DFT (r2SCAN) gives the (112̄0) face of ordered LaPtSb₀.₅P₀.₅ (P3m1, #156) (6.6 Å film) a surface energy of 1.1 J/m2. DFT (r2SCAN) predicts that Cl incorporated on the O sublattice (site 1 of 2) in six-layer hexagonal BaRuO₃ (1 in 18) has a lattice constant a of 5.767 Å, a lattice constant c of 14.24 Å, a mean distance from the doped site to its 2 nearest neighbours of 2.394 Å and a change in volume per atom of 3.383 %. BEEF-vdW gives a 2D sheet of InSbTe₃ (Pnma, #62) (4 layers) a mean electron mass of 0.31 m_e. MACE-MPA-0 (machine-learned potential) gives FePt2Ni8 (C2/m) a bulk modulus of 215 GPa.